Simulation summary

- trigonal ZrSiC2 [P3m1, #156], neutral Li interstitial (Li_i), 36-atom supercell, referenced to the pure elements: WC (remark: doubtful: it includes the strain energy of another functional's geometry) formation energy 0.50 eV
- orthorhombic Ga2AlSb3 [Pmm2, #25], neutral Sb monovacancy (V_Sb) (site 1 of 4), 24-atom supercell, referenced to the pure elements: hybrid DFT (HSE06) (remark: doubtful: it includes the strain energy of another functional's geometry) formation energy 3.71 eV
- trigonal GaAlAs2 [P3m1, #156], neutral As monovacancy (V_As) (site 5 of 6), 48-atom supercell, referenced to the pure elements: hybrid DFT (HSE06) (remark: doubtful: it includes the strain energy of another functional's geometry) formation energy 4.35 eV
- TiSn4S5Se5, neutral Se vacancy (site 1 of 5) in a sheet, 30-atom cell, from the pure elements: r2SCAN+D3(BJ)-ATM formation energy 1.58 eV
- monoclinic YCu4Ga8 [C2/m, #12], neutral C interstitial (C_i), 26-atom supercell, referenced to the pure elements: PET-OMAD-S (machine-learned potential) formation energy 2.03 eV
- In2Ga4PAs5 [Cm], neutral As vacancy (site 2 of 5), 36-atom cell, from the pure elements: PBEsol+D3 (remark: doubtful: it includes the strain energy of another functional's geometry) formation energy 3.27 eV
- monoclinic CdZn4Se4Te [Cm, #8], neutral Se monovacancy (V_Se) (site 1 of 4), 30-atom supercell, referenced to the pure elements: r2SCAN+D3(BJ) formation energy 3.47 eV
- IrNi5 [P-62m], neutral Ir vacancy, 36-atom cell, Ir-rich: PET-OMat-S (machine-learned potential) formation energy 1.79 eV
- orthorhombic Mn6B2Si [Immm, #71], neutral B monovacancy (V_B) (10-fold site), 36-atom supercell, referenced to the pure elements: DFT (PBEsol) (remark: doubtful: the cells may be in different spin or electronic states, so their differences needn't come from the stated change) formation energy 2.23 eV
- tetragonal SnSi7Ge8 [P-42m, #111], neutral Si monovacancy (V_Si) (site 1 of 4), 32-atom supercell, referenced to the pure elements: DFT (PBEsol) formation energy 2.22 eV
- orthorhombic Rb2KOCl [Cmcm, #63], neutral Li interstitial (Li_i), 30-atom supercell, referenced to the pure elements: SevenNet-0 (machine-learned potential) formation energy -0.72 eV
- monoclinic MgCdZnO3 [P2/m, #10], neutral antisite Mg on the Zn sublattice (Mg_Zn) (site 1 of 2), 24-atom supercell, referenced to the pure elements: r2SCAN+D3(BJ) formation energy -2.86 eV
- orthorhombic SrAuP [Pmmm, #47], neutral antisite Au on the P sublattice (Au_P), 24-atom supercell, referenced to the pure elements: WC (remark: doubtful: it includes the strain energy of another functional's geometry) formation energy 0.94 eV
- tetragonal Hf3ZrTi2N6 [P4/mmm, #123], neutral N monovacancy (V_N) (next to 2 Hf and 4 Ti), 48-atom supercell, referenced to the pure elements: r2SCAN+SOC (remark: doubtful: it includes the strain energy of another functional's geometry) formation energy 3.13 eV
- trigonal ZnTe [P-3m1, #164], neutral Te monovacancy (V_Te), Zn-rich case, periodic cell with 36 atoms: rVV10 formation energy 1.30 eV
- tetragonal BaAuAl2Ge [I4mm, #107], neutral Ge monovacancy (V_Ge), 25-atom supercell, referenced to the pure elements: DFT (PBEsol) formation energy 2.20 eV
- monoclinic WSn3S5Se3 [Cm, #8], neutral Se monovacancy (V_Se) (site 2 of 3), 24-atom supercell, referenced to the pure elements: PET-OMat-S (machine-learned potential) formation energy -0.15 eV
- Hf2Ti2S5Se3 [Pm], neutral S vacancy (site 2 of 5), 24-atom cell, from the pure elements: HSE06+D3(BJ) (remark: doubtful: it includes the strain energy of another functional's geometry) formation energy 3.77 eV
- monoclinic CuCrO4 [C2/c, #15], neutral O monovacancy (V_O) (site 2 of 2), 36-atom supercell, referenced to the pure elements: DFT (PBEsol) formation energy 1.21 eV
- Nb4Co5Sb5 [I-4], neutral Co vacancy (7-fold site), 28-atom cell, from the pure elements: DFT (PBEsol) formation energy 2.23 eV
- trigonal K2PdF6 [P-3m1, #164], neutral K monovacancy (V_K), 27-atom supercell, referenced to the pure elements: SevenNet-l3i5 (machine-learned potential) formation energy 5.42 eV
- Ga5Al2As6Sb [Cm], neutral Sb-on-As antisite (site 6 of 6), 42-atom cell, from the pure elements: DFT (PBEsol) (remark: doubtful: it relaxed to a cell whose proportions differ from the given one's by over 8%) formation energy 0.52 eV
- Ca2AgGa6Sn [P-4m2], neutral Sn-on-Ga antisite (site 3 of 4), 30-atom cell, from the pure elements: hybrid DFT (HSE06) (remark: doubtful: it includes the strain energy of another functional's geometry) formation energy 0.80 eV
- monoclinic Y3ScIn4N8 [Cm, #8], neutral N monovacancy (V_N) (next to 4 In and 2 Y), 32-atom supercell, referenced to the pure elements: r2SCAN+rVV10 formation energy 2.54 eV
- InAl5As5Sb [Pm], neutral Sb interstitial, 24-atom cell, from the pure elements: r2SCAN+SOC (remark: doubtful: it includes the strain energy of another functional's geometry) formation energy 3.82 eV
- hexagonal LaPt2Al3 [P6/mmm, #191], neutral Pt monovacancy (V_Pt), 36-atom supercell, referenced to the pure elements: TM (remark: doubtful: it includes the strain energy of another functional's geometry) formation energy 2.43 eV
- VMo3N4 [P-6m2], neutral H interstitial, 32-atom cell, from the pure elements: DFT (r2SCAN) formation energy 1.18 eV
- rhombohedral Sc2PAs [R-3m, #166], neutral As monovacancy (V_As), 28-atom supercell, referenced to the pure elements: PET-OMAD-S (machine-learned potential) formation energy 2.93 eV
- monoclinic Sr2HfIrO6 [C2/m, #12], neutral Sr interstitial (Sr_i), 30-atom supercell, referenced to the pure elements: BEEF-vdW (remark: doubtful: it includes the strain energy of another functional's geometry) formation energy 3.19 eV
- HfPt4Se10 [P-3m1], neutral Hf-on-Pt antisite (site 1 of 2), 45-atom cell, from the pure elements: SOGGA (remark: doubtful: it includes the strain energy of another functional's geometry) formation energy -1.92 eV
- Sc4CNO2 [I4/mmm], neutral C vacancy, 40-atom cell, from the pure elements: r2SCAN-L (remark: doubtful: it includes the strain energy of another functional's geometry) formation energy 1.98 eV
- orthorhombic YScN2 [Pmm2, #25], neutral Sc monovacancy (V_Sc) (site 2 of 4), 32-atom supercell, referenced to the pure elements: DFT (PBEsol) (remark: doubtful) formation energy 9.23 eV